{"compound": "Ti2PdSi2", "space_group": "P4/mbm", "method": "MS-B86bl", "enthalpy of formation [eV atom⁻¹]": -0.80}
{"compound": "MnAgZnIn intermetallic", "space_group": "P4mm, tetragonal", "system": "-2.25% uniaxial strain along [110]", "method": "HSE06 hybrid DFT", "remark": "doubtful: it relaxed to a cell whose proportions differ from the given one's by over 8%", "magnetization M [Bohr magnetons per atom]": 0.99}